compound  system  functional  remark  result
zinc blende AlN with Gd on 33.3% of the cation sites  stress-free, one quasi-random Al32Gd16N48 cell  r²SCAN+rVV10  -  ECN(Al) 3.9; average bond length lav of Al 1.922 Å; ECN(Gd) 4.0; average bond length lav of Gd 2.258 Å; ECN(N) 3.3; average bond length lav of N 1.965 Å
wurtzite AlN with B on 16.7% of the cation sites and Gd on 16.7% of the cation sites  stress-free, one quasi-random Al32B8Gd8N48 cell  r²SCAN+rVV10  -  ECN(Al) 3.9; average bond length lav of Al 1.898 Å; ECN(B) 3.0; average bond length lav of B 1.515 Å; ECN(Gd) 4.3; average bond length lav of Gd 2.272 Å
rutile TiO2 with 1 Al for Ti and 1 Ta for Ti in 8 formula units  lowest arrangement found, (101) film clamped to the lattice of SnO2, space group P1  r²SCAN+rVV10  not checked against measurements; for one orientation of the dopants  effective co-ordination number of aluminum 5.7; largest deviation of Al from its ideal lattice site 0.02 Å; mean distance between tantalum and its coordinating neighbours 1.986 Å; minimum Ta bond distance d_min 1.940 Å; effective co-ordination number of tantalum 5.7; largest deviation of Ta from its ideal lattice site 0.12 Å
sphalerite-type AlN with Mg and Si occupying 12.5% and 12.5% of the cation sublattice, respectively  zero stress, one Al36Mg6Si6N48 special quasirandom structure (SQS)  r²SCAN+rVV10  -  ECN(Al) 3.9; average bond length lav of Al 1.888 Å; ECN(Si) 3.9; average bond length lav of Si 1.770 Å; ECN(Mg) 4.0; average bond length lav of Mg 2.030 Å
Sc-doped rocksalt AlN with 29.2% of the cation sites substituted  zero stress, one Al34Sc14N48 special quasirandom structure (SQS)  r²SCAN+rVV10  -  ECN(Al) 5.9; average bond length lav of Al 2.060 Å; ECN(Sc) 5.9; average bond length lav of Sc 2.158 Å; ECN(N) 5.8; average bond length lav of N 2.084 Å
wurtzite AlN with Mg on 8.33% of the cation sites and Si on 8.33% of the cation sites  stress-free, one quasi-random Al40Mg4Si4N48 cell  r²SCAN+rVV10  -  ECN(Al) 3.9; average bond length lav of Al 1.885 Å; ECN(Mg) 4.0; average bond length lav of Mg 2.024 Å; ECN(Si) 3.9; average bond length lav of Si 1.780 Å
wurtzite-structure AlN containing 8.33 at.% magnesium and 8.33 at.% titanium relative to total cations  (0001) film, biaxial strain ε = +3%, one quasi-random cation arrangement in an Al40Mg4Ti4N48 cell  r²SCAN+rVV10  -  ECN(Al) 4.0; average bond length lav of Al 1.916 Å; ECN(Mg) 4.0; average bond length lav of Mg 2.080 Å; ECN(Ti) 3.9; average bond length lav of Ti 1.948 Å
sphalerite-type AlN with B and Y occupying 12.5% and 12.5% of the cation sublattice, respectively  zero stress, one Al36B6Y6N48 special quasirandom structure (SQS)  r²SCAN+rVV10  -  ECN(Al) 3.9; average bond length lav of Al 1.898 Å; ECN(Y) 4.0; average bond length lav of Y 2.220 Å; ECN(B) 3.1; average bond length lav of B 1.532 Å
zinc blende AlN with Lu on 33.3% of the cation sites  stress-free, one quasi-random Al32Lu16N48 cell  r²SCAN+rVV10  -  ECN(Al) 4.0; average bond length lav of Al 1.919 Å; ECN(Lu) 4.0; average bond length lav of Lu 2.162 Å; ECN(N) 3.6; average bond length lav of N 1.965 Å
B3-type Al0.67Sc0.33N with La at 8.33% cation-site occupancy  zero stress, one Al28Sc16La4N48 special quasirandom structure (SQS)  r²SCAN+rVV10  -  ECN(Al) 4.0; average bond length lav of Al 1.922 Å; ECN(Sc) 4.0; average bond length lav of Sc 2.084 Å; ECN(La) 4.0; average bond length lav of La 2.332 Å
Ga-doped layered hexagonal Al0.67Sc0.33N (16.7% of cation sites, layers held flat)  epitaxially strained to the (0001) plane of the wurtzite phase at +2% biaxial strain, single Al24Sc16Ga8N48 SQS  r²SCAN+rVV10  -  ECN(Al) 3.8; average bond length lav of Al 1.906 Å; ECN(Sc) 4.6; average bond length lav of Sc 2.078 Å; ECN(Ga) 3.8; average bond length lav of Ga 1.942 Å
h-BN-like AlN constrained to flat layers with 50% cation-site Sc forming continuous columns along [0001]  fully relaxed Al24Sc24N48 supercell  r²SCAN+rVV10  -  ECN(Al) 4.3; average bond length lav of Al 1.982 Å; ECN(Sc) 4.9; average bond length lav of Sc 2.126 Å; ECN(N) 4.5; average bond length lav of N 2.048 Å
w-Al0.67Sc0.33N with Ca at 6.25% of the metal sites and charge-balancing vacancies at 2.08% of the N sites  zero stress, one Al29Sc16Ca3N47 special quasirandom structure (SQS)  r²SCAN+rVV10  -  ECN(Al) 3.9; average bond length lav of Al 1.906 Å; ECN(Sc) 4.0; average bond length lav of Sc 2.089 Å; ECN(Ca) 3.8; average bond length lav of Ca 2.298 Å
wz-Al0.75Sc0.25N with Si and compensating vacancies on 6.25% and 2.08% of the cation lattice sites, respectively  zero stress, one Al32Sc12Si3N48 special quasirandom structure (SQS)  r²SCAN+rVV10  -  ECN(Al) 3.9; average bond length lav of Al 1.897 Å; ECN(Sc) 4.0; average bond length lav of Sc 2.076 Å; ECN(Si) 3.8; average bond length lav of Si 1.772 Å
Gd-doped layered hexagonal Al0.75Sc0.25N (4.17% of cation sites, layers held flat)  zero stress, one Al34Sc12Gd2N48 special quasirandom structure (SQS)  r²SCAN+rVV10  -  ECN(Al) 4.4; average bond length lav of Al 1.972 Å; ECN(Sc) 4.8; average bond length lav of Sc 2.109 Å; ECN(Gd) 4.9; average bond length lav of Gd 2.226 Å
B-doped layered hexagonal AlN (8.33% of cation sites, layers held flat)  epitaxially strained to the (0001) plane of the wurtzite phase at -2% biaxial strain, single Al44B4N48 SQS  r²SCAN+rVV10  -  ECN(Al) 3.3; average bond length lav of Al 1.785 Å; ECN(B) 3.0; average bond length lav of B 1.459 Å; ECN(N) 3.0; average bond length lav of N 1.720 Å
charge-compensated Al/Y co-doped polar orthorhombic ZrO2 (Pca2_1) with Al on 3.12% and Y on 3.12% of cation sites and vacancies on 1.56% of O sites  zero stress, one Zr30AlYO63 special quasirandom structure (SQS)  r²SCAN+rVV10  -  ECN(Al) 4.9; average bond length lav of Al 1.881 Å; ECN(Zr) 6.6; average bond length lav of Zr 2.140 Å; ECN(Y) 6.9; average bond length lav of Y 2.264 Å
sphalerite-type AlN with Ca and Ti occupying 25% and 25% of the cation sublattice, respectively  zero stress, one Al24Ca12Ti12N48 special quasirandom structure (SQS)  r²SCAN+rVV10  -  ECN(Al) 3.8; average bond length lav of Al 1.914 Å; ECN(Ti) 3.8; average bond length lav of Ti 1.926 Å; ECN(Ca) 3.9; average bond length lav of Ca 2.274 Å
wurtzite AlN with Zn on 16.7% of the cation sites and Ti on 16.7% of the cation sites  (0001) film at -2% biaxial strain, one quasi-random Al32Zn8Ti8N48 cell  r²SCAN+rVV10  -  ECN(Al) 3.9; average bond length lav of Al 1.874 Å; ECN(Zn) 3.9; average bond length lav of Zn 2.003 Å; ECN(Ti) 3.9; average bond length lav of Ti 1.906 Å
w-AlN:Lu with Lu at 8.33% of cation sites  (0001) film, biaxial strain ε = 0%, one quasi-random cation arrangement in an Al44Lu4N48 cell  r²SCAN+rVV10  -  ECN(Al) 4.0; average bond length lav of Al 1.897 Å; ECN(Lu) 4.0; average bond length lav of Lu 2.137 Å; ECN(N) 3.9; average bond length lav of N 1.905 Å
(Ca, O)-codoped Al0.67Sc0.33N in the layered hexagonal structure (buckling fixed at zero, 2.08% cation and 2.08% anion substitution, respectively)  zero stress, one Al31Sc16CaN47O special quasirandom structure (SQS)  r²SCAN+rVV10  -  ECN(Al) 4.5; average bond length lav of Al 1.976 Å; ECN(Sc) 4.8; average bond length lav of Sc 2.110 Å; ECN(Ca) 4.9; average bond length lav of Ca 2.242 Å
w-AlN:Sc with Sc at 41.7% of cation sites  zero stress, one Al28Sc20N48 special quasirandom structure (SQS)  r²SCAN+rVV10  -  ECN(Al) 4.0; average bond length lav of Al 1.912 Å; ECN(Sc) 4.0; average bond length lav of Sc 2.076 Å; ECN(N) 3.8; average bond length lav of N 1.963 Å
wurtzite AlN with Mg on 16.7% of the cation sites and Hf on 16.7% of the cation sites  (0001) film at 0% biaxial strain, one quasi-random Al32Mg8Hf8N48 cell  r²SCAN+rVV10  -  ECN(Al) 3.9; average bond length lav of Al 1.902 Å; ECN(Mg) 3.9; average bond length lav of Mg 2.060 Å; ECN(Hf) 4.0; average bond length lav of Hf 2.042 Å
Zn-doped rocksalt Al0.75Sc0.25N with 6.25% cation substitution and charge-compensating vacancies on 2.08% of the nitrogen sites  zero stress, one Al33Sc12Zn3N47 special quasirandom structure (SQS)  r²SCAN+rVV10  -  ECN(Al) 5.7; average bond length lav of Al 2.052 Å; ECN(Sc) 5.8; average bond length lav of Sc 2.155 Å; ECN(Zn) 5.2; average bond length lav of Zn 2.123 Å
wurtzite-structure AlN containing 25 at.% beryllium and 25 at.% titanium relative to total cations  zero stress, one Al24Be12Ti12N48 special quasirandom structure (SQS)  r²SCAN+rVV10  -  ECN(Al) 4.0; average bond length lav of Al 1.883 Å; ECN(Be) 3.6; average bond length lav of Be 1.780 Å; ECN(Ti) 3.9; average bond length lav of Ti 1.921 Å
wurtzite-structure Al0.75Sc0.25N containing 8.33 at.% calcium and 8.33 at.% hafnium relative to total cations  zero stress, one Al28Sc12Hf4Ca4N48 special quasirandom structure (SQS)  r²SCAN+rVV10  -  ECN(Al) 3.9; average bond length lav of Al 1.910 Å; ECN(Hf) 4.0; average bond length lav of Hf 2.050 Å; ECN(Sc) 4.0; average bond length lav of Sc 2.094 Å
anatase TiO2 co-doped with 1 Al and 1 Sb on Ti sites per 16 formula units  lowest-energy configuration found, zero stress, space group Pmm2  r²SCAN+rVV10  not checked against measurements  effective co-ordination number of aluminum 6; largest deviation of Al from its ideal lattice site 0.03 Å; mean distance between antimony and its coordinating neighbours 1.967 Å; minimum Sb bond distance d_min 1.959 Å; effective co-ordination number of antimony 6; largest deviation of Sb from its ideal lattice site 0.01 Å
Al-substituted anatase TiO2 with 2 Al on the Ti sublattice and 1 vacancy on the O sublattice per 12 f.u.  most stable of the configurations tested, unstressed C2/m structure  r²SCAN+rVV10  not checked against measurements  effective co-ordination number of aluminum 4.9; largest deviation of Al from its ideal lattice site 0.30 Å; largest deviation of O from its ideal lattice site 1.21 Å
tetragonal (P42/nmc) Hf0.5Zr0.5O2 with Al on 6.25% of the cation sites and compensating vacancies on 1.56% of the O sites  clamped to the polar phase's (111) plane at +1% biaxial strain, in its own lowest orientation, one quasi-random Hf15Zr15Al2O63 cell  r²SCAN+rVV10  the tetragonal cell is distorted, and is tetragonal only on average  ECN(Al) 4.2; average bond length lav of Al 1.846 Å; ECN(Hf) 6.1; average bond length lav of Hf 2.106 Å; ECN(Zr) 6.6; average bond length lav of Zr 2.151 Å
zinc blende Al0.75Sc0.25N with O on 6.25% of the anion sites and compensating vacancies on 2.08% of the cation sites  stress-free, one quasi-random Al35Sc12N45O3 cell  r²SCAN+rVV10  -  ECN(Al) 4.0; average bond length lav of Al 1.898 Å; ECN(Sc) 4.0; average bond length lav of Sc 2.064 Å; ECN(N) 3.8; average bond length lav of N 1.932 Å
Ruddlesden-Popper Sr2TiO4 with 2 Al for Ti and 1 O vacancy in 4 formula units  lowest arrangement found, stress-free, space group Cmmm  r²SCAN+rVV10  not checked against measurements  effective co-ordination number of aluminum 4.8; largest deviation of Al from its ideal lattice site 0.17 Å; mean distance between titanium and its coordinating neighbours 1.944 Å; minimum Ti bond distance d_min 1.911 Å; effective co-ordination number of titanium 6; largest deviation of Ti from its ideal lattice site 0.02 Å
Ca+Si co-substituted rocksalt AlN (cation-site fractions: 12.5% Ca, 12.5% Si)  zero stress, one Al36Ca6Si6N48 special quasirandom structure (SQS)  r²SCAN+rVV10  -  ECN(Al) 5.6; average bond length lav of Al 2.037 Å; ECN(Si) 5.4; average bond length lav of Si 1.925 Å; ECN(Ca) 5.9; average bond length lav of Ca 2.234 Å